At the SOGGA level, the Cd₃SeTe₂ (010) surface in Cc, #9 (t_film = 13.5 Å) (remark: doubtful: it includes the strain energy of another functional's geometry) shows a γ_surf of 0.3 J m⁻².
According to MACE-MPA-0 (machine-learned potential), the (010) surface of TiV2C2 in Immm (6.0 Å film) has a γ_surf of 2.7 J m⁻².
According to vdW-DF2, the (010) surface of VMo2 in Cmcm (19.5 Å film) has a γ_surf of 2.5 J m⁻².
According to HSE06, the RbCoBiCl₆ (11-20) surface in P312, #149 (t_film = 6.7 Å) has a γ_surf of 0.1 J m⁻².
According to PBEsol, the La₂ScInO₆ (010) surface in P2₁/c, #14 (t_film = 8.5 Å) has a γ_surf of 1.2 J m⁻².
According to PBEsol, the (010) surface of Nb2TiVO8 in Cmmm (10.0 Å film) (remark: doubtful: the cells may differ in a second way, such as a distortion that only some of them made, so their differences needn't come from the stated change) has a γ_surf of 0.5 J m⁻².
At the r2SCAN level, the Mg₂Zn₃S₄Se (100) surface in Imm2, #44 (t_film = 7.8 Å) shows a γ_surf of 0.5 J m⁻².
According to r2SCAN, the (110) surface of Rh5NiAl4 in P4/mmm (8.4 Å film) has a γ_surf of 2.1 J m⁻².
At the r2SCAN level, the GdPdTl (10-10) surface in P-62m, #189 (t_film = 13.3 Å) shows a γ_surf of 1.2 J m⁻².
At the MACE-MPA-0 (machine-learned potential) level, the (10-11) surface of Ti6Co7 in R-3m (4.0 Å film) shows a γ_surf of 2.2 J m⁻².
At the HSE06 level, the (010) surface of BaIn2Ga in Amm2 (5.0 Å film) (remark: doubtful: it includes the strain energy of another functional's geometry) shows a γ_surf of 0.5 J m⁻².
At the PET-OMat-S (machine-learned potential) level, the Cu₂Zn₃ (010) surface in Fdd2, #43 (t_film = 9.2 Å) shows a γ_surf of 1.2 J m⁻².
At the HSE06 level, the TiNiSi (10-10) surface in P-62m, #189 (t_film = 20.9 Å) (remark: doubtful: it includes the strain energy of another functional's geometry) shows a γ_surf of 2.8 J m⁻².
At the PBEsol level, the B27-TiB (110) surface (t_film = 5.4 Å) shows a γ_surf of 3.5 J m⁻².
At the r2SCAN+rVV10 level, the Y₃NiGa₃Si₂ (10-10) surface in P-62m, #189 (t_film = 11.8 Å) shows a γ_surf of 1.3 J m⁻².
At the LDA level, the (10-10) surface of SrZnO2 in P3121 (6.5 Å film) shows a γ_surf of 1.4 J m⁻².